First-principles data

| Compound | Symmetry | Case | Method | Remark | Result | measured |
|---|---|---|---|---|---|---|
| Ga5NP4 | I-4 | on the lattice of Al5NP4 | HSE | - | calculated VBM–CBM gap 2.39 eV | - |
| Ti3Li | P4/mmm | - | GGA-PBEsol | - | frequency of the lowest Γ-point optical mode (negative values denote imaginary frequencies) 133.3 cm^-1 | - |
| CaTi2Pt2 | I4/mmm | on the lattice of CaZr2Pt2 | r²SCAN+SOC | - | D(E) averaged from about 0.2 eV below to about 0.2 eV above EF 0.648 states/eV per atom | - |
| Cd3Zn2STe4 | Imm2 | - | GGA-PBEsol | - | aggregate shear-wave velocity VS 1.774 km/s; θD^el 191.6 K | - |
| BaO3 | Aea2 | - | AM05 | - | harmonic average of the effective mass of holes over crystal directions 2.359 mₑ | - |
| BaInP | P3m1 | - | RPA@r²SCAN | - | formation energy -0.78 eV/atom | - |
| HfSe2 | Pnma | - | HSE | - | calculated VBM–CBM gap 0.84 eV | HfSe2 (CdI2 type, P-3m1): band gap = 1.13 eV (indirect, optical absorption) |
| BaSbAsO6 | P312 | - | GGA-PBEsol | - | frequency of the lowest Γ-point optical mode (negative values denote imaginary frequencies) 94.00 cm^-1; one-third of the trace of the high-frequency dielectric tensor 3.583; n∞ (orientational average) 1.893; linear birefringence (e-ray index minus o-ray index) -0.151 | - |
| Ti7VC4 | R3m | - | GGA-PBEsol | - | bulk modulus 147 GPa | - |
| Nowotny–Juza LiZnP | - | (111)-plane biaxial strain: -3% | GGA-PBEsol | - | frequency of the lowest Γ-point optical mode (negative values denote imaginary frequencies) 238.1 cm^-1 | - |
| AlPS4 | I-4 | +0.5% biaxial strain in the (001) plane | r²SCAN | - | frequency of the lowest Γ-point optical mode (negative values denote imaginary frequencies) 110.0 cm^-1; direction-averaged lattice contribution to the thermal conductivity at 300 K 8.987 W/m-K; phonon thermal conductivity κph in the plane normal to c at 300 K 8.435 W/m-K; lattice thermal conductivity in the c direction at 300 K 10.09 W/m-K; isotropic average of the lattice thermal conductivity tensor at 300 K in the absence of isotopic disorder 9.069 W/m-K | - |
| TaAu3 | P-6m2 | - | PBEsol+SOC | - | mean atomic volume 17.1 Å3/atom | - |
| CsInS2 | C2/c | - | DFT-LDA | doubtful: it includes the strain energy of another functional's geometry | formation energy -1.00 eV/atom | - |
| SrCaBiBr | R3m | - | HSE | - | calculated Eg^dir 1.148 eV; harmonic average of the effective mass of holes over crystal directions 0.374 mₑ | - |
| Cu2AlBSe4 | I-4 | - | r²SCAN+D4 | - | static εr 9.4 | - |
| B2 CoGa | - | - | PBEsol+DMFT | - | largest long-lived d-shell local moment in the paramagnetic state 0.210 Bohr magnetons; largest unscreened (instantaneous) d-shell local moment 1.371 Bohr magnetons; mass enhancement m*/m 1.482 | - |
| Y6Pd2LiAg3 | I4mm | - | BLYP | doubtful: it includes the strain energy of another functional's geometry | formation energy -0.52 eV/atom | - |
| SnTa2S4Se2 | C2/m | - | HSE06+D3(BJ) | - | mean atomic volume 20.1 Å3/atom | - |
| ordered Cs0.5Rb0.5ScO2 | P-6m2 | - | MACE-MPA-0 (machine-learned potential) | - | mean atomic volume 15.9 Å3/atom | - |
| WTi2VC4 | R3m | - | MACE-MPA-0 (machine-learned potential) | - | formation energy -0.55 eV/atom | - |
| ordered K0.5Cs0.5MgP | P4mm | - | HSE | - | calculated Eg^dir 2.196 eV | - |
| ordered Ga0.5Al0.5N | P4/nmm | P = 2 GPa | HSE06+BSE | - | index of refraction n at a wavelength of 589 nm accounting for electron-hole attraction 2.468 | - |
| ordered Al0.25Sc0.25In0.5N | Cmmm | - | evGW@r²SCAN | - | calculated VBM–CBM gap 2.14 eV | - |
| MgIr3 | Imm2 | P = 12 GPa | r²SCAN | - | D(E) averaged from about 0.2 eV below to about 0.2 eV above EF 0.413 states/eV per atom; avg. Fermi velocity vF 6.168 10⁵ m/s | - |